DFT results

FeBe3 (Pm-3m) by r²SCAN → magnetization M 0.43 μB per atom
NaYO<sub>2</sub> (C2/c) by PBE → magnetization M 0.00 μB per atom
GdPt2Cd5 (Pmmn) by r²SCAN → mean atomic volume 21.4 Å^3/atom
NaYCl<sub>4</sub> (P2/c) by r2SCANh → mean atomic volume 27.4 Å^3/atom